Simulation summary

r2SCAN gives Hg2P2Se6 in P-1, triclinic an electron density-of-states effective mass of 0.47 mₑ, an electron effective mass in the lightest direction of 0.18 mₑ, a maximum directional electron effective mass of 0.90 mₑ, an interband spacing to the next-higher band at the electron band edge of 0.56 eV, a hole density-of-states effective mass of 1.38 mₑ and an effective hole mass mh* along the direction of smallest mass of 0.30 mₑ.

r2SCAN predicts that Cs2AgPbCl5 in Ima2, orthorhombic has an electron density-of-states effective mass of 1.58 mₑ, an electron effective mass in the lightest direction of 0.31 mₑ, a maximum directional electron effective mass of 15 mₑ, an interband spacing to the next-higher band at the electron band edge of 0.02 eV, a hole density-of-states effective mass of 4.30 mₑ and an effective hole mass mh* along the direction of smallest mass of 1.29 mₑ.

r2SCAN predicts that Ca3N2 in C2/m, monoclinic has an electron density-of-states effective mass of 0.32 mₑ, an electron effective mass in the lightest direction of 0.28 mₑ, a maximum directional electron effective mass of 0.37 mₑ, an interband spacing to the next-higher band at the electron band edge of 0.84 eV, a hole density-of-states effective mass of 2.31 mₑ and an effective hole mass mh* along the direction of smallest mass of 1.01 mₑ.

r2SCAN predicts that monoclinic Cu2SiS3 in Cc, monoclinic has an electron density-of-states effective mass of 0.32 mₑ, an electron effective mass in the lightest direction of 0.23 mₑ, a maximum directional electron effective mass of 0.43 mₑ, an interband spacing to the next-higher band at the electron band edge of 0.62 eV, a hole density-of-states effective mass of 2.05 mₑ and an effective hole mass mh* along the direction of smallest mass of 0.68 mₑ.

r²SCAN+rVV10 predicts that Cd2SbI in P-4m2 has an electron density-of-states effective mass of 0.12 mₑ, an electron effective mass in the lightest direction of 0.11 mₑ, a maximum directional electron effective mass of 0.16 mₑ, an interband spacing to the next-higher band at the electron band edge of 1.52 eV, a hole density-of-states effective mass of 4.12 mₑ and an effective hole mass mh* along the direction of smallest mass of 0.41 mₑ.

r²SCAN+rVV10 gives Th2ZrN3Br3 in Pmmn, orthorhombic an electron density-of-states effective mass of 0.64 mₑ, an electron effective mass in the lightest direction of 0.27 mₑ, an interband spacing to the next-higher band at the electron band edge of 1.55 eV, a hole density-of-states effective mass of 4.34 mₑ, an effective hole mass mh* along the direction of smallest mass of 0.76 mₑ and a separation ΔE between the top valence band and the next lower band at the hole band edge of 0.01 eV.

r²SCAN+rVV10 predicts that SrMg2N2 in P6_3/mmc, hexagonal has an electron density-of-states effective mass of 0.24 mₑ, an electron effective mass in the lightest direction of 0.21 mₑ, a maximum directional electron effective mass of 0.27 mₑ, an interband spacing to the next-higher band at the electron band edge of 0.68 eV, a hole density-of-states effective mass of 1.77 mₑ and an effective hole mass mh* along the direction of smallest mass of 0.58 mₑ.

r2SCAN gives LiCaSb in Pnma, orthorhombic an electron density-of-states effective mass of 1.03 mₑ, an electron effective mass in the lightest direction of 0.28 mₑ, a maximum directional electron effective mass of 1.10 mₑ, an interband spacing to the next-higher band at the electron band edge of 0.58 eV, a hole density-of-states effective mass of 0.36 mₑ and an effective hole mass mh* along the direction of smallest mass of 0.16 mₑ.

r²SCAN+U gives CrSbO4 in Cmmm an electron density-of-states effective mass of 0.58 mₑ, a smallest splitting between the lowest and next conduction bands near the conduction band minimum of 1.54 eV, an electron effective mass in the lightest direction of 0.56 mₑ, a maximum directional electron effective mass of 0.63 mₑ, an interband spacing to the next-higher band at the electron band edge of 1.93 eV and a hole density-of-states effective mass of 4.83 mₑ.

r2SCAN predicts that double perovskite Ca2InNbO6 has an electron density-of-states effective mass of 1.03 mₑ, an electron effective mass in the lightest direction of 0.81 mₑ, a maximum directional electron effective mass of 1.57 mₑ, an interband spacing to the next-higher band at the electron band edge of 0.44 eV, a hole density-of-states effective mass of 11.90 mₑ and an effective hole mass mh* along the direction of smallest mass of 4.22 mₑ.

r²SCAN+rVV10 predicts that cubic perovskite CsPbI3 has an electron density-of-states effective mass of 0.73 mₑ, an electron effective mass in the lightest direction of 0.21 mₑ, a maximum directional electron effective mass of 0.21 mₑ, an interband spacing to the next-higher band at the electron band edge of 0.00 eV, a hole density-of-states effective mass of 0.14 mₑ and an effective hole mass mh* along the direction of smallest mass of 0.15 mₑ.

r²SCAN+D4 predicts that LuHgSeI in Cmcm has an electron density-of-states effective mass of 1.12 mₑ, a smallest splitting between the lowest and next conduction bands near the conduction band minimum of 0.07 eV, an electron effective mass in the lightest direction of 0.29 mₑ, an interband spacing to the next-higher band at the electron band edge of 0.08 eV, a hole density-of-states effective mass of 1.54 mₑ and a smallest separation ΔE_min to the next band for near-edge hole states of 0.16 eV.